Simulation summary

## Cs6CuAgO2 [P-6m2], (0001) plane strained biaxially by -1%
HSE06 results
remark: doubtful: the k-points may have missed a band edge, or a crossing of bands
computed bandgap: 2.30 eV

## ordered Hf0.75Zr0.25Se2, 2D sheet, strained +1.5% along both in-plane axes
PBE0@PBE results
computed bandgap: 2.28 eV

## ordered WS1.25Se0.75 [P3m1], -3% (0001) biaxial strain, out-of-plane dimension fixed
AM05 results
computed bandgap: 0.47 eV

## MgMo4Al [C2/m], (001) plane strained biaxially by +2.4%
PBEsol results
computed bandgap: 0.00 eV